{"compound": "SnSi", "space_group": "F-43m", "method": "r²SCAN", "density ρ [g/cm3]": 4.48, "energy relative to competing phases [meV atom⁻¹]": 149, "atomisation energy per atom [eV per atom]": 3.81}
{"compound": "F2MgO2Sn", "space_group": "Pca21, orthorhombic", "method": "r²SCAN", "density ρ [g/cm3]": 5.11, "energy relative to competing phases [meV atom⁻¹]": 90, "atomisation energy per atom [eV per atom]": 4.83}
{"compound": "HfNb2Te9", "space_group": "P21/m", "method": "vdW-DF-cx", "density ρ [g/cm3]": 7.76, "energy relative to competing phases [meV atom⁻¹]": 38, "D(EF) [per eV per atom]": 0.34}
{"compound": "CRh2Ta4", "space_group": "Fd-3m, cubic", "method": "r²SCAN", "density ρ [g/cm3]": 14.89, "energy relative to competing phases [meV atom⁻¹]": 20, "atomisation energy per atom [eV per atom]": 7.77, "D(EF) [per eV per atom]": 0.85}